Q: What does transition-state theory on r²SCAN+rVV10 with RPBE's prefactor give for a V adatom on Fe(100) (remark: this method missed its lab check on barriers; functionals disagree on its spin; the prefactor is assumed, and may be tenfold off)?
A: The rate constant k_ex(25 °C) per path for exchange with a surface atom is 0.00014 s⁻¹, the rate constant k_ex(100 °C) per path for exchange with a surface atom is 0.27 s⁻¹, the rate constant k_ex(250 °C) per path for exchange with a surface atom is 1500 s⁻¹ and the rate constant k_ex(400 °C) per path for exchange with a surface atom is 170000 s⁻¹.

Task: estimate the DFT (PBEsol) result for wurtzite Zn0.67Mg0.33O:Si with 2.08% cation-site substitution and 2.08% of cation sites vacant for charge compensation (stress-free, one quasi-random Zn30Mg16SiO48 cell, uniform polarization reversal through the layered hexagonal structure) (remark: the same calculation in r2SCAN+rVV10 missed its lab check; real films switch at far lower fields).
Answer: intrinsic coercive field from the maximum slope of the switching path, forward 11.7 MV/cm and homogeneous-switching coercive field from the path's steepest slope, backward 10.7 MV/cm

Q: What does r²SCAN on r²SCAN+rVV10 geometries give for a (0001)-cut slab of B4 (wurtzite, P63mc) GaN with 7 cationic layers and vacuum on both sides (2×2 cell, with 3 × (OH⁻ added on the positive face and H⁺ added on the negative face), doped with 1 Al for Ga per 35 Å² cell, dopants in the outermost cation layer at the polarization's positive face) (remark: the same calculation in r2SCAN+rVV10 missed its lab check)?
A: The E(Al in the given layer) − E(Al at the film center) is -0.504 eV per Al.

Q: What does r2SCAN meta-GGA give for molybdenum at the titanium position in rutile (TiO2) (net spin 0 μB at charge +2 and 1 μB at charge +1) (remark: depends on the cell's size; such values missed their lab check)?
A: The relaxation energy in charge state +2, from the equilibrium geometry of charge state +1 is 0.90 eV, the Huang–Rhys factor S for relaxation in charge state +2 from the geometry of charge state +1 is 22, the energy of the effective phonon mode at charge +2, 1D configuration coordinate for the +2/+1 transition is 33 meV and the energy of the effective phonon mode at charge +1, 1D configuration coordinate for the +2/+1 transition is 28 meV.

Task: estimate the RPBE result for a lone W adatom on the Ti-alloyed Mo(110) surface, with Ti in 25% of top-layer sites (remark: the same calculation in r2SCAN+rVV10 missed its lab check on metal adatoms; the added element's arrangement is assumed).
Answer: E_ad, free-atom reference (negative for exothermic adsorption) -6.091 eV

Task: estimate the PBEsol ΔSCF on HSE06 geometries result for an O atom (bonded to 1 H at 0.97 Å, 1 Al at 1.80 Å and 1 Hf at 2.15 Å; bonded to the added H; 0.5 Å into the amorphous HfO2 from the interface) at an O vacancy with added H (charge +3; 1.2 Å into the amorphous HfO2 from the interface) in a stack of a-HfO2-coated a-Al2O3 (remark: atoms' shifts narrowly missed their lab check; one small model of the interface; includes a wider rearrangement of the stack; atoms move off their sites; the passivant doesn't stay bonded at the defect).
Answer: XPS binding-energy shift of O 1s from the same atom's defect-free value 1.74 eV, ΔE_B^initial(O 1s) vs. the same atom without the defect 1.05 eV and final-state contribution to the O 1s core-level shift relative to the same atom without the defect 0.69 eV

Task: estimate the PBE0-D3(BJ)/SMD//B3LYP-D4 result for the breaking of the Si-O bond in a cluster model of SiO2, Si(OSiH3)(OH)F-OSiH3, on reaction with H2F3⁻ in the aqueous phase (3 further explicit waters, etchant at 1 mol/L, associative path) (remark: this method missed its lab check).
Answer: effective activation Gibbs energy at 25 °C (maximum rise above the lowest preceding minimum, reactants included) 44.9 kJ/mol and log10 of the reaction rate per bond in 1/s from the Eyring equation at 25 °C with 1 M etchant 4.9

Q: What does binary-encounter-Bethe (BEB) theory on Hartree-Fock orbitals with an ωB97M-V threshold give for gaseous PMe2(NHtBu) (name: (tert-butylamino)dimethylphosphine) (remark: this method missed its lab check)?
A: The maximum of the total ionization cross section σ_ion(E) for electron collisions is 22.1 Å².

Q: What does rev-vdW-DF2 give for the reaction Ti(N(CH3)2)2Cl2* + H* → Ti(N(CH3)2)Cl2* + HN(CH3)2* on Si-terminated C54-TiSi2(111) precovered with 13.9 H per nm² (1.36 nm² cell) (remark: this method missed its lab check on clean surfaces' barriers; the surface itself rearranges; the layer rearranges into a higher form than its reference, and a lower one may exist; may include a further rebuilding of the surface; the barrier may be too low, as DFT didn't follow the whole path; DFT didn't follow the whole path)?
A: The E_act vs. separately adsorbed reactants is 1.47 eV.

Task: estimate the ωB97M-V//r²SCAN+rVV10 result for the reaction N-H* + N-Ta(NH2)4* → (N)2Ta(NH2)3* + NH3 (condensation; following N-H* + TaCl5 → N-TaCl4* + HCl and then N-TaCl4* + NH3 → N-TaCl3(NH2)* + HCl and then N-TaCl3(NH2)* + NH3 → N-TaCl2(NH2)2* + HCl and then N-TaCl2(NH2)2* + NH3 → N-TaCl(NH2)3* + HCl and then N-TaCl(NH2)3* + NH3 → N-Ta(NH2)4* + HCl; the grafted Ta is bonded to one N of the surface) on AlN(10-10) surface with every top-layer Al capped by one NH2 and every top-layer N capped by one H (0.93 nm² cell) (remark: not checked against measurements; a surface group had already gained or lost an atom, unlike in the equation; the initial surface has a lower form; the starting fragment isn't quite the equation's).
Answer: energy change of reaction, final state = separated products 1.02 eV, ΔE_r at the best site identified, products at infinite separation 0.11 eV and pre-desorption reaction energy (to adsorbed products) -0.05 eV

Q: What does rev-vdW-DF2 give for CH3CCH adsorbed on the (100) facet of NiAl with Al as the terminating layer?
A: The minimum adsorbate–surface C–Al distance is 2.05 angstrom, the maximum C–H bond distance in the adsorbate is 1.11 angstrom and the length of the longest C-C bond within the adsorbed species is 1.52 angstrom.

Task: estimate the HSE06 on r²SCAN geometries result for an O atom (bonded to 1 In and 2 Ga at 1.84 to 2.15 Å) in amorphous oxide of In and Ga in the atomic ratio 1:5 (defect-free, quenched sample 3) (remark: such values missed their lab check; a learned potential made the glass).
Answer: ¹⁷O QCC (C_Q) 5.58 MHz

Task: estimate the r²SCAN+rVV10//rev-vdW-DF2 result for the surface reaction CCHCC* → CCHC* + C* on HfSi(210) terminated by silicon (axes b < c < a) (remark: not checked against measurements; the surface itself rearranges).
Answer: Δ_rE for separately adsorbed species 0.38 eV

Q: What does LDA on rescaled PBEsol geometries give for the open step along [11-2] on the (111) surface of Pt [Fm-3m, no. 225] (unreconstructed, one layer high, from the vicinal (243) surface with terraces 8.3 Å wide) (remark: the same calculation in r2SCAN+rVV10 missed its lab check)?
A: The E_step per period along the step is 851 meV and the step formation energy β per unit length is 178.1 meV/Å.

Q: What does r²SCAN+rVV10//rev-vdW-DF2 give for atomic I adsorbed on Co/Si-terminated CoSi(100) precovered with 3.2 Me-amd per nm² (1.56 nm² cell, Me-amd: N,N'-dimethylacetamidinate) (remark: the same calculation in rev-vdW-DF2 missed its lab check on clean surfaces; the layer has a lower arrangement that the search missed; the slab's lower magnetic state isn't used)?
A: The adsorption energy, with more negative values meaning stronger binding is -2.75 eV.

Q: What does r²SCAN+rVV10 give for the reaction Sc(Me2amd)3* + 3 H* (on O) → Sc vacancy holding 3 H + Sc(Me2amd)3(g) (Me2amd = N,N'-dimethylacetamidinate) at a top Sc atom (originally bonded to 5 O) on bare bixbyite Sc2O3(111) surface (1.67 nm² cell) (remark: not checked against measurements; a state may be metastable)?
A: The energy to desorb the etch product is 3.28 eV.

Task: estimate the harmonic transition-state theory on optB88-vdW//rev-vdW-DF2 result for the reaction Pt(CH3)2(CO)2* → Pt(CH2)(CH3)(CO)2* + H* on Si-terminated PtSi(011) (axes b < a < c) precovered with 3.8 N(CH3)2 per nm² (1.58 nm² cell) (remark: the same calculation in rev-vdW-DF2 missed its lab check on clean surfaces' barriers; may be too fast, as any rise to the separated fragments isn't counted).
Answer: log10 k_fwd (s⁻¹) at 200 °C 0.2, log10 k_fwd (s⁻¹) at 300 °C 2.5, log10 k_fwd (s⁻¹) at 400 °C 4.1 and log10 of the reactive sticking probability at 300 °C, assuming no blocking by the layer -9.8

Q: What does PBEsol on rescaled r²SCAN geometries give for a free-standing 1.06 nm thick (100) film of TiN [Fm-3m] (5 atomic layers, with 5.6 H atoms/nm² adsorbed in an ordered layer on the top face) (remark: not checked against measurements)?
A: The [E(slab + n H) − E(slab) − (n/2) E(H2)]/n without ZPE is 0.58 eV.

Task: estimate the r2SCAN meta-GGA result for an O atom (bonded to 1 In and 3 Zn; 3.63 Å from the defect) at an O vacancy (charge +2; the missing O was bonded to 2 In and 1 Zn; nearest metals Zn at 1.5 Å, In at 2.1 Å, Zn at 2.7 Å, In at 2.9 Å and Zn at 3.1 Å) in amorphous oxide of In and Zn in the atomic ratio 2:1 (remark: such values missed their lab check; a learned potential made the glass).
Answer: ¹⁷O QCC (C_Q) -2.19 MHz and asymmetry parameter of the nuclear quadrupole interaction 0.79

Q: What does transition-state theory on PBEsol give for an isolated Sb adatom at the B-type step (triangular microfacet) on Rh(111) (remark: the same calculation in r2SCAN+rVV10 missed its lab check on barriers)?
A: The per-path rate constant for interlayer hopping down the step at 25 °C is 2.3 s⁻¹, the per-path rate constant for interlayer hopping down the step at 100 °C is 570 s⁻¹, the per-path rate constant for interlayer hopping down the step at 250 °C is 310000 s⁻¹ and the per-path rate constant for interlayer hopping down the step at 400 °C is 1e+07 s⁻¹.

Q: What does r²SCAN + harmonic transition-state theory give for a silicon dangling bond back-bonded to three silicon atoms near the interface of Al2O3 with Si(001) (0.5 Å into the Si from interface 2, the lower (001) face of Si against Al2O3, total charge 0, reaction: Si-F + H2O → Si-OH + HF) (remark: one path at one site in one model; only H's modes are counted, with one too many at the saddle; no tunnelling; not checked against measurements)?
A: The k_H/k_D for the forward reaction at 125 °C is 1.7, the k_H/k_D for the forward reaction at 400 °C is 1.4, the H/D KIE for the reverse step at 125 °C is 1.2 and the H/D KIE for the reverse step at 400 °C is 1.1.

Task: estimate the dielectric-dependent range-separated hybrid r²SCAN result for Ti on W's site in free-standing monolayer WS2 (2H) under 2% biaxial tension (remark: such values missed their lab check).
Answer: (0/1-) level relative to the valence band maximum 1.06 eV, (0/1-) level's depth below the conduction band minimum 1.36 eV, position of the 0/-1 defect transition level relative to E_vac -5.26 eV, (1-/2-) level relative to the valence band maximum 2.13 eV, (1-/2-) level's depth below the conduction band minimum 0.29 eV and position of the -1/-2 defect transition level relative to E_vac -4.19 eV

Q: What does PBEsol on rescaled r²SCAN geometries give for B trapped at a vacancy of N in TiAlN2 [I41/amd] (B next to 3 Ti and 3 Al, including the vacancy's formation, B taken from B2H6 with release of H2, removed N referred to the pure element) (remark: not checked against measurements)?
A: The energy of solution ΔE_sol (ZPE not included) is 3.96 eV and the solution energy E_sol with r²SCAN ZPE is 3.67 eV.

Task: estimate the RPBE result for a single Fe adatom at an A step (with a square microfacet) of Hf(0001) (remark: the same calculation in r2SCAN+rVV10 missed its lab check on metal adatoms; functionals disagree on its spin; the slab's magnetism may be an artefact).
Answer: atomic adsorption energy at the ascending step edge, relative to the free atom (negative if bound) -4.372 eV